Formula & Space group & Case & Method & Remark & Result \\
\hline
rutile-phase TiO2 containing 1 Al in place of Ti and 1 Cl in place of O per 8 formula units & - & minimum-energy arrangement among those tried, cell and ions relaxed to zero stress, Cm, a ≤ b along the undistorted rutile axes, single-domain state, fixed cell, 0 K & r2SCAN+rVV10 with PBEsol's Born charges and ε∞ & this method missed its lab check; the cell is polar, so this may be a frozen ferroelectric's response; undoped rutile TiO2 comes out much too soft & lowest eigenvalue of ε(0) 31.0; intermediate principal static dielectric constant 77.0; highest principal value of the static permittivity tensor 81.8 \\
2H-MoS2 & P63/mmc & Nb on Mo's site next to interstitial H, 2H polytype, at the measured lattice, charge 0, Cs symmetry, local vibrational mode: the highest of 3, mainly a stretch of S-H & r2SCAN meta-GGA & the structure may be metastable in r2SCAN & mode kinetic energy fraction on the defect H 0.97; fraction of the mode's kinetic energy on one S atom 1.36 Å from the defect H atom 0.03; polar angle θ of the displacement relative to c (defect H) 8 ° \\